Simulation summary

When a free-standing (010) slab of nonpolar orthorhombic (Pbcn) ZrO₂ with 6 cation layers (indexing cell 5.0 Å × 5.6 Å × 5.2 Å, H₂O uptake of 1 per 26 Å² per side) is calculated with PBEsol on r2SCAN+rVV10 geometries (remark: not checked against measurements; the Pbcn crystal isn't quite a minimum; it may have no barrier to the lower form; only metastable), the formation energy relative to monoclinic P21/c bulk and gas-phase H₂O at 0 K is 304.2 meV per cation.